According to DFT-r2SCAN, a (101) slab of Ru2ZrAl intermetallic (space group P4/mmm, tetragonal) has a specific surface energy of 2.52 J/m². According to DFT-r2SCAN, the (111) surface of Y3Zr2Sn2Ge (space group Cmcm) has an electron work function of 3.30 eV. According to DFT-r2SCAN, YBi3O6 (yttrium bismuth oxide) (space group R-3, rhombohedral) has a mean atomic volume of 17.3 Å³ per atom. According to r²SCAN+rVV10, SrSn2As2 (strontium tin arsenide) (space group R-3m, rhombohedral) has a magnetic moment of 0.00 μB/atom. According to DFT-r2SCAN, TiTaB2 (titanium tantalum boride) (space group Amm2, orthorhombic) has a D_calc of 9.57 g/cm³, an energy above the lowest-energy combination of other phases of -10 meV per atom, an atomization energy per atom of 7.14 eV per atom and a density of states at the Fermi energy of 0.36 per eV per atom. According to DFT-r2SCAN, the (0001) surface of Li11N4H (space group P63mc) has a specific surface energy of 0.62 J/m². According to r²SCAN+rVV10, CsCd4As3 (space group P4/mmm) has an elastic shear modulus of 18 GPa and a Young modulus of 47 GPa. According to the study of doping limits (r²SCAN, against HSE06's band edges), Cs3 O5 V1 (space group P2_12_12_1, orthorhombic) has an upper limit of the Fermi level under n-type doping, measured down from the CBM of 3.03 eV. According to DFT-r2SCAN, Sr3Nb2O8 (space group R-3m) has a mean atomic volume of 15.7 Å³ per atom. At the r²SCAN+rVV10 level, Cl16 In1 K15 O8 Rb16 (space group Cm, monoclinic) shows a D_calc of 2.74 g/cm³, an energy above the lowest-energy combination of other phases of 47 meV per atom and an atomization energy per atom of 3.10 eV per atom. At the DFT-HSE06 level, chalcopyrite copper gallium telluride shows a magnetic moment of 0.00 μB/atom. According to DFT-r2SCAN, a (101) slab of Hf3Ge (hafnium germanide) (space group I-4, tetragonal) has a specific surface energy of 2.04 J/m².